Calculated properties

Task: estimate the r2SCAN result for tetragonal Ti3Ru(110) surface in P4/mmm, No. 123 (6.4 Å thick layer).
Answer: average nearest-neighbor distance 2.604 Å, slab thickness between the outermost nuclei 4.233 Å and closest atom–atom distance 2.558 Å